Simulation summary

* Co7Si4 [P-6m2]: WC magnetic moment 0.2 μB per atom
* IrCo2Al [Immm], -0.5% uniaxial strain along [100]: PBEsol magnetic moment 0.8 μB per atom
* Sr2RuTiO6 [I4/m]: PBEsol magnetic moment 0.2 μB per atom
* Hf2TiCrN4 [P2/m], +0.5% biaxial strain in the (100) plane: PBE magnetic moment 0.0 μB per atom
* Mg3CoF8 [Cmmm]: PBE+U magnetic moment 0.2 μB per atom
* TiCo2Ni [P4/mmm], on the lattice of FeCo2Ni: LDA magnetic moment 0.1 μB per atom
* IrCo3 [P-6m2]: WC magnetic moment 1.2 μB per atom
* Rb2Nb4V2O13 [C2/m]: PBE+U magnetic moment 0.0 μB per atom
* CuZnSn4O10 [Amm2]: PBEsol+U magnetic moment 0.1 μB per atom
* PdNi [R-3m], -1.5% biaxial strain in the (0001) plane: PBE magnetic moment 0.5 μB per atom
* cubic double perovskite Sr2NiWO6: LDA (remark: doubtful: the run may have ended in a false, metastable or unconverged electronic or spin state) magnetic moment 0.0 μB per atom
* FeCoNi2 [Pmmm], -1% biaxial strain in the (001) plane: revPBE magnetic moment 1.4 μB per atom